PBEsol on HSE06 geometries run on wurtzite AlN (P6_3mc, #186), Mn_Al center, charge +1, spin 3/2, about Cs symmetry, nucleus: Al with 4 N at 1.87 to 1.94 Å, 3.13 Å from the atom with the most spin finished: quadrupole coupling eQVzz/h of ²⁷Al = 4.81 MHz, net spin on the atom (in its Voronoi cell) = 0.008 electrons
DD-PBE0 on HSE06 geometries run on alpha-Al2O3, (Cl_O + O_i) complex, charge 0, spin 1/2, about C1 symmetry, nucleus: Al with 4 O at 1.77 to 1.85 Å and 1 Cl at 2.28 Å, 2.93 Å from the atom with the most spin (remark: this charge is never the stable one) finished: quadrupole coupling eQVzz/h of ²⁷Al = 14.8 MHz, net spin on the atom (in its Voronoi cell) = -0.004 electrons